{"compound": "K₁₂BiInSn₄O₁₈", "space_group": "No. 8", "method": "r2SCAN+rVV10", "density ρ [g/cm³]": 4.12, "energy above the lowest-energy combination of other phases [meV/atom]": 32, "cohesive energy of the solid [eV/atom]": 4.00}
{"compound": "HfTi₂O₆(11-2) surface", "space_group": "No. 12", "method": "r2SCAN meta-GGA", "remark": "perhaps lowered by a distortion", "surface energy σ [J m-2]": 1.01}